Calculated properties

amorphous HfO2 with 6.7 OH/nm², full inhibitor layer of dichlorodimethylsilane (bound by SiMe2Cl2 + H* → SiC2H6Cl* + HCl), inhibitor coverage 3.3 nm⁻² (molecules), 1.19 nm² cell | r2SCAN+rVV10 (remark: one patch of a glass that a learned potential made) | mean length of the Si-O bonds to the surface: 1.63 Å | mean Bader charge of a molecule's largest adsorbed fragment: 0.83 e | change in the cell's dipole moment from the uninhibited surface (positive if its positive end points outward): -0.28 e Å